Compound & System & Functional & Remark & ⁷¹Ga quadrupolar coupling constant C_Q [MHz] \\
\hline
amorphous InGaZnO4 & Ga atom (bonded to 4 O; 3.55 Å from the defect) at an O vacancy holding two H (charge +2; as one H on metal and a hydroxyl; the missing O was bonded to 2 In and 1 Zn; nearest metals In at 2.0 Å, In at 2.3 Å, Zn at 2.7 Å, Ga at 3.4 Å and Ga at 3.6 Å) & HSE06 on r2SCAN geometries & such values missed their lab check; a learned potential made the glass; the structure isn't a minimum in HSE06; the sign means little, as η is near 1 & -17.4 \\